PBEsol run on Li2PbI4 (space group Imma) finished: energy of formation = -1.08 eV per atom
SevenNet-l3i5 (machine-learned potential) run on LaAg3AuSi2 (space group Amm2) finished: energy of formation = -0.38 eV per atom
LDA run on SnMoSe4 (space group No. 12) finished: energy of formation = -0.32 eV per atom
MACE-MPA-0 (machine-learned potential) run on Ca4Au2S (space group No. 11) finished: energy of formation = -0.88 eV per atom
r2SCAN run on CuGaSeS (space group No. 81) finished: energy of formation = -0.64 eV per atom
HSE06 run on Mg2PbCl6 (space group P-31m) finished: energy of formation = -1.72 eV per atom
PBEsol run on SrMg4Ag5 (space group No. 123) finished: energy of formation = -0.21 eV per atom
LDA run on Ni4In5 (space group No. 139) (remark: doubtful: it includes the strain energy of another functional's geometry) finished: energy of formation = 0.20 eV per atom
PBEsol run on KHgCl3 (space group Pm-3m) finished: energy of formation = -1.17 eV per atom [measured: KHgCl3 (phase not stated): formation enthalpy -671.1 kJ/mol, or -1.391 eV/atom]
r²SCAN+rVV10 run on MgTiN2 (space group No. 156) (remark: doubtful: it includes the strain energy of another functional's geometry) finished: energy of formation = -1.52 eV per atom
LDA run on CoWSb2 (space group No. 194) finished: energy of formation = 0.17 eV per atom
PET-OMat-S (machine-learned potential) run on MgAg2GeTe4 (space group No. 121) finished: energy of formation = -0.28 eV per atom
r2SCAN run on AlBiO3 (space group No. 164) finished: energy of formation = -1.79 eV per atom
r2SCAN run on TaMoO5 (space group No. 129) finished: energy of formation = -2.52 eV per atom
PET-OMat-S (machine-learned potential) run on InNaS (space group No. 166) finished: energy of formation = -0.22 eV per atom
PBEsol+D3 run on MgHg3S4 (space group R3m) (remark: doubtful: it includes the strain energy of another functional's geometry) finished: energy of formation = -0.71 eV per atom
PBEsol run on Na3NbSe2Te2 (space group No. 42) finished: energy of formation = -0.75 eV per atom
HSE06 run on CaPdAgSi2 (space group No. 119) (remark: doubtful: it includes the strain energy of another functional's geometry) finished: energy of formation = -0.52 eV per atom
PBEsol run on RbFeSe2 (space group No. 15) finished: energy of formation = -0.71 eV per atom
HSE06 run on CsFeO2 (space group No. 227) (remark: not the ground state; doubtful: it includes the strain energy of another functional's geometry) finished: energy of formation = -1.65 eV per atom
OFR2 run on Sn7Si2C3 (space group No. 8) (remark: doubtful: it includes the strain energy of another functional's geometry) finished: energy of formation = 0.58 eV per atom
MS2 run on MgAu2SiS2TeSe (space group No. 9) (remark: doubtful: it includes the strain energy of another functional's geometry) finished: energy of formation = -0.22 eV per atom
r2SCAN run on V5Pd7 (space group No. 12) (remark: doubtful: it includes the strain energy of another functional's geometry) finished: energy of formation = -0.21 eV per atom
PBEsol run on Ti5Zn3 (space group No. 65) finished: energy of formation = -0.14 eV per atom